* MoZr2TiN2 in Amm2: r2SCAN formation energy -1.2 eV/atom
* Sc₂GeSe in P3m1, No. 156: r2SCAN formation energy -1.3 eV/atom
* SnAsO₄F in C2/m, No. 12: r2SCAN formation energy -1.7 eV/atom
* InPd₂Hf in P4/mmm, No. 123: r2SCAN formation energy -0.6 eV/atom